{"formula": "monoclinic Au₅Ag₅Al₂", "sg": "C2/m", "case": "Ni-for-Al substitution (Ni_Al), 1 out of 6", "xc": "GGA-PBEsol", "remark": "doubtful", "substitutional energy [eV]": 0.97}
{"formula": "triclinic SiO₂", "sg": "P1", "case": "Fe-for-Si substitution (Fe_Si) (site 4 of 4), 1 out of 8", "xc": "HSE", "remark": "doubtful: it includes the strain energy of another functional's geometry", "substitutional energy [eV]": 6.37}
{"formula": "tetragonal ordered Sr₀.₅Ca₁.₅Zn", "sg": "P4mm", "case": "Au-for-Zn substitution (Au_Zn) (next to 4 Ca and 4 Sr), 1 out of 8", "xc": "GGA-PBEsol", "substitutional energy [eV]": -1.14}
{"formula": "rhombohedral ordered Hf₀.₇₅Ti₀.₂₅Al₂", "sg": "R3m", "case": "Nb-for-Hf substitution (Nb_Hf) (next to 12 Al, 1 Hf and 3 Ti), 1 out of 12", "xc": "r²SCAN", "substitutional energy [eV]": 0.57}
{"formula": "cinnabar-phase CdTe", "case": "Ni-for-Cd substitution (Ni_Cd), 1 out of 12", "xc": "GGA-PBEsol", "remark": "doubtful", "substitutional energy [eV]": 1.53}
{"formula": "CsCaMnCl6", "sg": "C2", "case": "O substituting for Cl (site 1 of 3), 1 in 18", "xc": "GGA-PBEsol", "substitutional energy [eV]": -0.04}
{"formula": "monoclinic InAl₂N₂As", "sg": "Cm", "case": "P-for-N substitution (P_N) (site 1 of 4), 1 out of 12", "xc": "HSE", "substitutional energy [eV]": 0.29}
{"formula": "monoclinic ordered Mg₀.₂₅Cd₀.₅Zn₀.₂₅Te", "sg": "Pm", "case": "Al-for-Zn substitution (Al_Zn), 1 out of 4", "xc": "MACE-MPA-0+D3(BJ) (machine-learned potential)", "substitutional energy [eV]": 0.47}
{"formula": "1T-PtSe₂", "case": "Sn-for-Pt substitution (Sn_Pt), 1 out of 9", "xc": "r2SCAN+D3(BJ)", "substitutional energy [eV]": 0.04}
{"formula": "tetragonal ordered In₀.₂₅Ga₀.₅Al₀.₂₅Sb", "sg": "P4̄2m", "case": "Hg-for-Ga substitution (Hg_Ga), 1 out of 8", "xc": "r²SCAN", "remark": "doubtful", "substitutional energy [eV]": 0.89}
{"formula": "MgB7", "sg": "Imma", "case": "Sc substituting for Mg (12-fold site), 1 in 4", "xc": "GGA-PBEsol", "substitutional energy [eV]": -0.94}
{"formula": "stannite Cu₂CdSiTe₄", "sg": "I4̄2m", "case": "Se-for-Cu substitution (Se_Cu), 1 out of 8", "xc": "r2SCAN+D4", "remark": "doubtful: it includes the strain energy of another functional's geometry", "substitutional energy [eV]": 1.80}
{"formula": "cubic TiAuAl", "sg": "F4̄3m", "case": "Ta-for-Ti substitution (Ta_Ti), 1 out of 8", "xc": "optB88-vdW", "remark": "doubtful: it includes the strain energy of another functional's geometry", "substitutional energy [eV]": 1.59}
{"formula": "TaN", "sg": "P-62m", "case": "Ni substituting for Ta (6-fold site), 1 in 18", "xc": "SevenNet-l3i5 (machine-learned potential)", "substitutional energy [eV]": 4.15}
{"formula": "hexagonal BaPtBi", "sg": "P6̄m2", "case": "La-for-Ba substitution (La_Ba), 1 out of 8", "xc": "PET-MAD-S 1.6 (machine-learned potential)", "substitutional energy [eV]": -0.18}
{"formula": "monoclinic H₆AlO₄I", "sg": "C2/c", "case": "Hg-for-Al substitution (Hg_Al), 1 out of 4", "xc": "HSE", "substitutional energy [eV]": 9.56}
{"formula": "tetragonal RuIr₆Ga", "sg": "P4/mmm", "case": "Zn-for-Ga substitution (Zn_Ga), 1 out of 4", "xc": "r²SCAN", "substitutional energy [eV]": 0.42}
{"formula": "monoclinic ordered NbAs₀.₅P₀.₅", "sg": "C2", "case": "W-for-Nb substitution (W_Nb) (site 3 of 5), 1 out of 16", "xc": "r²SCAN", "substitutional energy [eV]": 1.53}
{"formula": "Si8Ge3Sn5", "sg": "P1", "case": "B substituting for Si (site 5 of 8), 1 in 16", "xc": "BEEF-vdW", "remark": "doubtful: it includes the strain energy of another functional's geometry", "substitutional energy [eV]": 0.79}
{"formula": "cubic Ti₂Ir₆B", "sg": "Fm3̄m", "case": "Sc-for-Ti substitution (Sc_Ti), 1 out of 8", "xc": "optB88-vdW", "remark": "doubtful: it includes the strain energy of another functional's geometry", "substitutional energy [eV]": -0.69}
{"formula": "monoclinic CsRbAg₂ZrTe₄", "sg": "P2", "case": "P-for-Te substitution (P_Te) (site 1 of 2), 1 out of 16", "xc": "PET-OMat-S (machine-learned potential)", "substitutional energy [eV]": 1.44}
{"formula": "montroydite (HgO)", "sg": "Pnma", "case": "As-for-Hg substitution (As_Hg), 1 out of 16", "xc": "vdW-DF3-opt2", "substitutional energy [eV]": -0.30}
{"formula": "tetragonal Ti₃MoGa₂", "sg": "P4/mmm", "case": "Al-for-Ga substitution (Al_Ga), 1 out of 8", "xc": "DFT-LDA", "remark": "doubtful: it includes the strain energy of another functional's geometry", "substitutional energy [eV]": 0.26}
{"formula": "cubic Ca₂PtAu", "sg": "Fm3̄m", "case": "Na-for-Ca substitution (Na_Ca), 1 out of 16", "xc": "vdW-DF-cx", "remark": "doubtful: it includes the strain energy of another functional's geometry", "substitutional energy [eV]": 1.27}